gas-phase reaction InMe2(NMe2) → InHMe2 + MeN=CH2 by ωB97M-V//PBE0-D3(BJ) (remark: not checked against measurements) => reaction enthalpy at 298 K 109.7 kJ/mol, Gibbs energy of reaction at 298 K and 1 bar 59 kJ/mol, Gibbs energy of reaction at 500 K and 1 bar 23 kJ/mol, Gibbs energy of reaction at 700 K and 1 bar -13 kJ/mol
the gas-phase oxidative addition RuCl2(CO)2 + NH3 → RuH(NH2)Cl2(CO)2 by PBE0-D3(BJ)//ωB97X-D3(BJ) (remark: the same calculation in ωB97M-V missed its lab check on activation energies) => activation enthalpy at 298 K (from separated reactants, singlet path) 81.3 kJ/mol
a-InGaZnO (In:Ga:Zn = 1:1:4), O atom (bonded to 1 In and 3 Zn; 3.05 Å from the defect) at interstitial H (charge -1; as a hydroxyl; nearest metals In at 2.5 Å, Zn at 2.7 Å, Zn at 2.7 Å, Zn at 2.7 Å and Zn at 2.7 Å) by LAK on r2SCAN geometries (remark: such values missed their lab check; a learned potential made the glass; metals trap two of the electrons, and in HSE06 such forms are almost never as stable as charge +1; includes a lasting rearrangement of the glass) => quadrupole coupling C_Q of ¹⁷O 3.51 MHz
superlattice of alternating rutile TiO2 and ZrO2 layers in the (100) orientation, 2 and 1 cation planes in turn, stress-free, space group Pnn2, the ideal rutile cell's axes, single domain at 0 K and fixed strain by r2SCAN+rVV10 with PBEsol's Born charges and ε∞ (remark: this method missed its lab check; the rutile cell can't hold a distortion that may lower it; the cell is polar, so this may be a frozen ferroelectric's response; undoped rutile TiO2 comes out much too soft) => mean static permittivity 61.8, static permittivity normal to the layers 59.0, static permittivity along a 59.0, static permittivity along b 65.9, static permittivity along c 60.5
Os vacancy on the Os/Si-terminated (110) surface of CsCl-type OsSi, ideal bulk termination by PBEsol + transition-state theory with r2SCAN vibrations (remark: the same calculation in r2SCAN missed its lab check on pure metals' adatoms; this ideal face wouldn't be stable in equilibrium) => log10 of the defect's own diffusion coefficient in cm²/s at 300 °C (across [001]) -31.1, log10 of the surface mass-transport diffusivity δD in cm³/s at 100 °C (across [001], stoichiometric crystal) -58.9, log10 of the surface mass-transport diffusivity δD in cm³/s at 300 °C (across [001], stoichiometric crystal) -41.7, log10 of the surface mass-transport diffusivity δD in cm³/s at 400 °C (across [001], stoichiometric crystal) -37.0
a-InGaZnO (In:Ga:Zn = 3:2:1), Zn atom (bonded to 5 O at 1.97 to 2.47 Å), sample 2, generated by quenching, no defect introduced by LAK on r2SCAN geometries (remark: such values missed their lab check; a learned potential made the glass) => quadrupole coupling C_Q of ⁶⁷Zn 14.3 MHz
reactant complex (RC) for the ligand-exchange reaction IrF6 + BCl3 → IrClF5 + BCl2F in the gas phase, total spin 3/2 by ωB97X-D3(BJ) => entropy at 298 K and 1 bar relative to the separated reactants -126.6 J/(mol K), total Hirshfeld charge on the first reactant's atoms -0.31 e, net spin population on the first reactant's atoms 2.01
bimolecular gas-phase insertion step SiCl2 + GeCl4 → GeCl3SiCl3 by ωB97X-D3(BJ) => Ge-Cl distance (broken bond, in the product) 3.55 Å, Ge-Cl Mayer bond order (broken bond, in the product) 0.02, Ge-Si distance (new bond in the product) 2.35 Å, Ge-Si Mayer bond order (new bond in the product) 0.85, Si-Cl distance (new bond in the product) 2.02 Å, Si-Cl Mayer bond order (new bond in the product) 1.26